Within transition-state theory on HSE06-D3(BJ)//r²SCAN+rVV10, H2O adsorbed on a full inhibitor layer of ethanol (bound by EtOH + OH* → C2H5O* + H2O; 5.9 per nm²) on amorphous HfO2 with 6.7 OH/nm² (1.19 nm² supercell) (remark: r2SCAN+rVV10 missed its lab check on layers' densities and losses; one patch of a glass that a learned potential made; the reference surface relaxed to a lower form) is found to have an activation energy for molecular desorption from the Arrhenius equation at 250 °C of 0.87 eV, a log10 of the molecular desorption rate constant in s⁻¹ at 150 °C of 6.1, a log10 of the molecular desorption rate constant in s⁻¹ at 250 °C of 8.2, a log10 of the molecular desorption rate constant in s⁻¹ at 350 °C of 9.5 and a log10 of the molecular desorption rate constant in s⁻¹ at 450 °C of 10.4. Within transition-state theory on optB88-vdW//r²SCAN+rVV10, MoCl5 adsorbed on a full inhibitor layer of butylphosphonic acid (bound by BuPO3H2 + OH* → PC4H10O3* + H2O; 3.4 per nm²), less one molecule per cell, on amorphous TiO2 with 4.1 OH/nm² (1.46 nm² supercell) (remark: not checked against measurements; one patch of a glass that a learned potential made; the reference layer relaxed to a lower form; with estimated vibrations) is found to have an activation energy for molecular desorption from the Arrhenius equation at 400 °C of 1.20 eV, a log10 of the molecular desorption rate constant in s⁻¹ at 250 °C of 7.0, a log10 of the molecular desorption rate constant in s⁻¹ at 400 °C of 9.6 and a log10 of the molecular desorption rate constant in s⁻¹ at 550 °C of 11.2. (2,4-dimethylpentadienyl)(ethylcyclopentadienyl)ruthenium adsorbed on a full inhibitor layer of acetylacetone (enol) (bound by Hacac → C5H7O2* + ½ H2; 2.5 per nm²) on pristine Ru(0001) (1.57 nm² supercell) was studied in transition-state theory on optB88-vdW//r²SCAN+rVV10 (remark: not checked against measurements; with estimated vibrations), where its activation energy for molecular desorption from the Arrhenius equation at 250 °C equals 1.06 eV, its log10 of the molecular desorption rate constant in s⁻¹ at 150 °C equals 6.3, its log10 of the molecular desorption rate constant in s⁻¹ at 250 °C equals 8.7 and its log10 of the molecular desorption rate constant in s⁻¹ at 350 °C equals 10.3. Within transition-state theory on ωB97M-V//r²SCAN+rVV10, MoO2Cl2 adsorbed on a full inhibitor layer of methanesulfonic acid (bound by MeSO3H + OH* → CH3SO3* + H2O; 3.6 per nm²) on amorphous Al2O3 with 7.2 OH/nm² (1.11 nm² supercell) (remark: not checked against measurements; one patch of a glass that a learned potential made; the slab has a lower form; with estimated vibrations) is found to have an activation energy for molecular desorption from the Arrhenius equation at 400 °C of 0.83 eV, a log10 of the molecular desorption rate constant in s⁻¹ at 250 °C of 9.2, a log10 of the molecular desorption rate constant in s⁻¹ at 400 °C of 11.0 and a log10 of the molecular desorption rate constant in s⁻¹ at 550 °C of 12.2. Within transition-state theory on ωB97M-V//r²SCAN+rVV10, diethyl disulfide adsorbed on a-Si3N4 with 4.3 NH2/nm² and 4.3 NH/nm² (1.16 nm² supercell) (remark: not checked against measurements; one patch of a glass that a learned potential made; the slab has a lower form) is found to have an activation energy for molecular desorption from the Arrhenius equation at 250 °C of 0.68 eV, a log10 of the molecular desorption rate constant in s⁻¹ at 150 °C of 8.8, a log10 of the molecular desorption rate constant in s⁻¹ at 250 °C of 10.4, a log10 of the molecular desorption rate constant in s⁻¹ at 350 °C of 11.5 and a log10 of the molecular desorption rate constant in s⁻¹ at 450 °C of 12.2. Within transition-state theory on rev-vdW-DF2//r²SCAN+rVV10, H2O adsorbed on a full inhibitor layer of acetic acid (bound by AcOH → C2H3O2* + ½ H2; 5.6 per nm²) on TiN(100) (clean surface) (1.78 nm² supercell) (remark: r2SCAN+rVV10 missed its lab check on layers' densities and losses) is found to have an activation energy for molecular desorption from the Arrhenius equation at 250 °C of 0.52 eV, a log10 of the molecular desorption rate constant in s⁻¹ at 150 °C of 9.5, a log10 of the molecular desorption rate constant in s⁻¹ at 250 °C of 10.7, a log10 of the molecular desorption rate constant in s⁻¹ at 350 °C of 11.5 and a log10 of the molecular desorption rate constant in s⁻¹ at 450 °C of 12.0. Within transition-state theory on HSE06-D3(BJ)//r²SCAN+rVV10, Mo(C6H6)2 adsorbed on amorphous Ta2O5 with 4.7 OH per nm² (1.27 nm² cell) (remark: not checked against measurements; a structure isn't fully relaxed; one patch of a glass that a learned potential made; the slab has a lower form) is found to have an activation energy for molecular desorption from the Arrhenius equation at 250 °C of 1.24 eV, a log10 of the molecular desorption rate constant in s⁻¹ at 150 °C of 2.1, a log10 of the molecular desorption rate constant in s⁻¹ at 250 °C of 4.9, a log10 of the molecular desorption rate constant in s⁻¹ at 350 °C of 6.8 and a log10 of the molecular desorption rate constant in s⁻¹ at 450 °C of 8.2. Within transition-state theory on optB88-vdW//r²SCAN+rVV10, MoO2Cl2 adsorbed on a full inhibitor layer of butylphosphonic acid (bound by BuPO3H2 → PC4H10O3* + ½ H2; 5.9 per nm²) on bare Mo(110) (1.54 nm² cell) (remark: not checked against measurements; the adsorbed precursor is ionized, so this holds only at about one per cell; with estimated vibrations) is found to have an activation energy for molecular desorption from the Arrhenius equation at 400 °C of 0.65 eV, a log10 of the molecular desorption rate constant in s⁻¹ at 250 °C of 10.2, a log10 of the molecular desorption rate constant in s⁻¹ at 400 °C of 11.6 and a log10 of the molecular desorption rate constant in s⁻¹ at 550 °C of 12.5. Dicarbonyl(cyclopentadienyl)cobalt adsorbed on methylated amorphous SiO2 (a model of SiOCH), with 2.8 Si-CH3 and 1.4 OH per nm² (1.45 nm² cell) was studied in transition-state theory on optB88-vdW//r²SCAN+rVV10 (remark: not checked against measurements; one patch of a glass that a learned potential made; the slab may have a lower form), where its activation energy for molecular desorption from the Arrhenius equation at 250 °C equals 0.82 eV, its log10 of the molecular desorption rate constant in s⁻¹ at 150 °C equals 7.8, its log10 of the molecular desorption rate constant in s⁻¹ at 250 °C equals 9.7, its log10 of the molecular desorption rate constant in s⁻¹ at 350 °C equals 10.9 and its log10 of the molecular desorption rate constant in s⁻¹ at 450 °C equals 11.8. Tetrakis(dimethylamido)hafnium adsorbed on a full inhibitor layer of butylphosphonic acid (bound by BuPO3H2 + OH* → PC4H10O3* + H2O; 4.5 per nm²) on hydroxylated ZrO2(-111) in the monoclinic phase, with 4.5 bridging OH/nm² (1.33 nm² supercell) was studied in transition-state theory on r²SCAN+rVV10 (remark: not checked against measurements; the reference layer relaxed to a lower form; with estimated vibrations), where its activation energy for molecular desorption from the Arrhenius equation at 250 °C equals 0.65 eV, its lg(A/s⁻¹) for desorption of the undissociated molecule, T = 250 °C equals 19.1, its log10 of the molecular desorption rate constant in s⁻¹ at 150 °C equals 11.3 and its log10 of the molecular desorption rate constant in s⁻¹ at 250 °C equals 12.8. Within transition-state theory on r²SCAN+rVV10, HfI4 adsorbed on a full inhibitor layer of butanal (bound by butanal → C4H7O* + ½ H2; 4.0 per nm²), less one molecule per cell, on pristine W(110) (1.48 nm² supercell) (remark: not checked against measurements; with estimated vibrations) is found to have an activation energy for molecular desorption from the Arrhenius equation at 250 °C of 1.87 eV, a lg(A/s⁻¹) for desorption of the undissociated molecule, T = 250 °C of 18.8, a log10 of the molecular desorption rate constant in s⁻¹ at 150 °C of -3.5, a log10 of the molecular desorption rate constant in s⁻¹ at 250 °C of 0.7 and a log10 of the molecular desorption rate constant in s⁻¹ at 350 °C of 3.6. RuO4 adsorbed on a full inhibitor layer of trichloro(propyl)silane (bound by Si(nPr)Cl3 → SiC3H7Cl2* + Cl*; 2.0 per nm²), less one molecule per cell, on pristine Cu(111) (1.48 nm² supercell) was studied in transition-state theory on rev-vdW-DF2//r²SCAN+rVV10 (remark: not checked against measurements; with estimated vibrations), where its activation energy for molecular desorption from the Arrhenius equation at 250 °C equals 2.56 eV, its log10 of the molecular desorption rate constant in s⁻¹ at 150 °C equals -13.5, its log10 of the molecular desorption rate constant in s⁻¹ at 250 °C equals -7.7 and its log10 of the molecular desorption rate constant in s⁻¹ at 350 °C equals -3.7.